First-principles data

According to DFT-r2SCAN, Li$_{23}$Sr$_6$ [Fm$\bar{3}$m] has a real part of the dielectric constant at a wavelength of 633 nm of -8.8 and an ε$_2$ at 633 nm of 1.7.
At the DFT-r2SCAN level, YCu$_8$In$_3$ [R3m] shows a real part of the dielectric constant at a wavelength of 633 nm of -12 and an ε$_2$ at 633 nm of 26.
According to DFT-r2SCAN, Sc2Ti2Ge2C [I4/mmm] has a real part of the dielectric constant at a wavelength of 633 nm of 7.2 and an ε$_2$ at 633 nm of 17.
At the DFT-r2SCAN level, YPt$_7$Si$_2$ [I4/mmm] shows a real part of the dielectric constant at a wavelength of 633 nm of 2.6 and an ε$_2$ at 633 nm of 25.
According to DFT-r2SCAN, MgPdZn6 [C2/m] has a real part of the dielectric constant at a wavelength of 633 nm of -14 and an ε$_2$ at 633 nm of 29.
According to DFT-r2SCAN, BaAuZn$_{11}$ [C2/m] has a real part of the dielectric constant at a wavelength of 633 nm of -19 and an ε$_2$ at 633 nm of 28.
According to r2SCAN+rVV10, In$_3$GaBi$_4$ [P$\bar{4}$3m] has a real part of the dielectric constant at a wavelength of 633 nm of 1.2 and an ε$_2$ at 633 nm of 28.
According to DFT-r2SCAN, Y$_2$CrGaC [P4/mmm] has a real part of the dielectric constant at a wavelength of 633 nm of 6.8 and an ε$_2$ at 633 nm of 19.
According to DFT-r2SCAN, ScIr3 [I4/mmm] has a real part of the dielectric constant at a wavelength of 633 nm of -6.2 and an ε$_2$ at 633 nm of 30.
At the DFT-r2SCAN level, Hf3Ga [Pm-3m] shows a real part of the dielectric constant at a wavelength of 633 nm of -1.9 and an ε$_2$ at 633 nm of 33.
According to DFT-r2SCAN, LaIn$_5$Al [P4/mmm] has a real part of the dielectric constant at a wavelength of 633 nm of -15 and an ε$_2$ at 633 nm of 17.
At the DFT-r2SCAN level, CaAu$_4$Ga$_4$ [P4$_2$/nmc] shows a real part of the dielectric constant at a wavelength of 633 nm of -14 and an ε$_2$ at 633 nm of 22.
At the DFT-r2SCAN level, Sc$_2$Ag$_2$In [P4/mbm] shows a real part of the dielectric constant at a wavelength of 633 nm of -0.47 and an ε$_2$ at 633 nm of 19.
At the r2SCAN+rVV10 level, CaSe₄SrY₂ [P2/m] shows a real part of the dielectric constant at a wavelength of 633 nm of -0.08 and an ε$_2$ at 633 nm of 1.4.
According to DFT-r2SCAN, Mg$_7$Sn [P$\bar{6}$m2] has a real part of the dielectric constant at a wavelength of 633 nm of -34 and an ε$_2$ at 633 nm of 18.
At the DFT-r2SCAN level, ScNi7 [Fm-3m] shows a real part of the dielectric constant at a wavelength of 633 nm of -10 and an ε$_2$ at 633 nm of 21.